First-principles data

DFT-r2SCAN run on Cd4HgS3Te2 (R3m), +6.75% shear strain between [11-20] and [1-100] finished: mean distance to the nearest neighbour = 2.624 Å, shortest distance from S to its first shell of neighbours = 2.531 Å, longest distance from S to its first shell of neighbours = 2.634 Å
DFT-r2SCAN run on Ba-Mg-Au-Zn compound BaMgAu₂Zn₂ (P3̄m1, No. 164), on the lattice of BaMgAu2Al2 finished: mean distance to the nearest neighbour = 2.829 Å, mean distance from the Zn site to its 7 nearest neighbours = 2.780 Å
r²SCAN+D3(BJ) run on NbS₂Se₂W (P6̄m2, No. 187), on the lattice of WVS2Se2 finished: mean distance to the nearest neighbour = 2.486 Å, mean distance from the Nb site to its 6 nearest neighbours = 2.553 Å
DFT-r2SCAN run on FRbSnTe₂ (P2₁/m, No. 11), on the lattice of RbSnSe2F finished: mean distance to the nearest neighbour = 2.498 Å, mean distance from the Te site to its first shell of neighbours = 2.904 Å